compound; space group; case; functional; remark; result
Pb4Cd2TeSSe4; C2; +1.6% biaxial strain in the (100) plane, other dimensions held; r2SCAN; -; "strain energy E_s 3.719 meV/atom; mean biaxial stress (tension positive) 1.336 GPa"
Ag₇Cu; R3̄m, #166; (0001) in-plane biaxial strain of -1%; PBEsol; doubtful; strain energy E_s 2.203 meV/atom
Rh₅Al₃; Cmmm, #65; (010)-plane biaxial strain: +2%, cell clamped out of plane; CHGNet 0.3.0 (machine-learned potential); -; "strain energy E_s 15.57 meV/atom; mean biaxial stress (tension positive) 8.605 GPa"
Ga₄AlBAs₆; P3m1, #156; (112̄0) in-plane biaxial strain of -1%; GFN1-xTB (tight binding); -; "strain energy E_s 1.699 meV/atom; mean biaxial stress (tension positive) -1.255 GPa"
LiBa₄Bi₃O₁₂; Im3̄m, #229; +2% strain along the [111] axis, no transverse cell relaxation; r2SCAN; -; "strain energy E_s 2.868 meV/atom; σ_uniaxial (tensile > 0) 3.363 GPa"
calcium orthostannate; Pbam, #55; (010)-plane biaxial strain: +3%, cell clamped out of plane; PBEsol; -; "strain energy E_s 19.72 meV/atom; mean biaxial stress (tension positive) 7.863 GPa"
Ca₂NbN₃; C2/c, #15; (010) in-plane biaxial strain of -3%; SevenNet-l3i5+D3(BJ) (machine-learned potential); -; "strain energy E_s 13.26 meV/atom; mean biaxial stress (tension positive) -4.581 GPa"
BaZnO2; P3121; +2% uniaxial strain along [0001]; MACE-MPA-0 (machine-learned potential); -; "strain energy E_s 1.631 meV/atom; σ_uniaxial (tensile > 0) 1.475 GPa"